Q: What does r2SCAN+D3(BJ) give for rock-salt InTe (at 1 GPa)?
A: The density of states within about 0.2 eV of the Fermi energy is 0.447 states/eV per atom and the average band velocity magnitude at EF is 10.13 10⁵ m/s.

Task: estimate the PBE+U result for orthorhombic Mn2SbPO6 in Cmcm.
Answer: cell parameter a 8.229 angstrom, lattice parameter b 12.47 angstrom and c-axis lattice parameter 5.370 angstrom

Q: What does PBE give for tetragonal RuNiSi4 in P4/mmm (+1.5% biaxial strain in the (110) plane)?
A: The density of states within about 0.2 eV of the Fermi energy is 0.351 states/eV per atom, the E_strained − E_unstrained is 3.206 meV/atom and the direction-averaged in-plane stress σip (positive for tension) is 2.376 GPa.

Task: estimate the MACE-MPA-0 (machine-learned potential) result for monoclinic TaNb2PO10 in Pm (remark: without LO-TO splitting).
Answer: ω_max(Γ) 1241 1/cm

Task: estimate the r2SCAN result for monoclinic BAl3N4 in Cm.
Answer: ρ 3.308 g/cm3, mean distance to the closest neighbouring atom 1.731 angstrom, cell parameter a 10.83 angstrom, lattice parameter b 2.992 angstrom, c-axis lattice parameter 5.169 angstrom and conventional-cell β 117.7 °

Q: What does PBE give for V5Si3 in P63/mcm (remark: doubtful)?
A: The net magnetic moment μ is 0.00 μ_B/atom.

Q: What does PET-OMat-S (machine-learned potential) give for Mn6GaAl in Cmmm?
A: The G_VRH is 62.77 GPa and the Young's modulus E in the Hill approximation is 161.5 GPa.

Task: estimate the PET-OMAD-S (machine-learned potential) result for cubic ordered MgTe0.25Se0.75 in P-43m.
Answer: bulk modulus 42 GPa

Q: What does r2SCAN give for tetragonal LiSc2Ga2 in P4/mbm (-2.4% biaxial strain in the (100) plane)?
A: The average volume per atom is 18.7 Å3/atom.

Task: estimate the PBE result for TaNbCN in Pm (-1.5% uniaxial strain along [100]).
Answer: density of states within about 0.2 eV of the Fermi energy 0.598 states/eV per atom, E_strained − E_unstrained 0.987 meV/atom and stress along the uniaxial loading direction (positive for tension) -1.886 GPa

Q: What does MACE-MPA-0 (machine-learned potential) give for orthorhombic ordered ZrS1.5Se0.5 in Imm2?
A: The G_VRH is 18.43 GPa, the Young's modulus E in the Hill approximation is 45.66 GPa, the Voigt-Reuss-Hill Poisson ratio ν_VRH is 0.239, the polycrystalline longitudinal sound velocity is 3.692 km/s, the aggregate shear-wave velocity VS is 2.162 km/s and the elastic-constant Debye temperature TD is 243.8 K.

Q: What does PBE give for LiZnC12 in P6/mmm?
A: The average volume per atom is 13.5 Å3/atom.